Simulation summary

Q: What does r2SCAN give for CdB2O4 [Cccm] (-0.8% uniaxial strain along [100]) (remark: without LO-TO splitting)?
A: The top zone-centre optical mode is 1253 cm^-1.

Q: What does r2SCAN give for B2InMo4P [P-6m2, no. 187]?
A: The formation energy per atom is -0.33 eV atom⁻¹.